Calculated properties

compound	symmetry	theory	L*	color coordinate a*	CIE 1976 b* coordinate	chroma C*
monoclinic intermetallic Mg8In2Sn	C2/m	r²SCAN	93	0.00	0.00	0.00
rhombohedral Mg2SbN	R-3m	r²SCAN	77	-5	6	8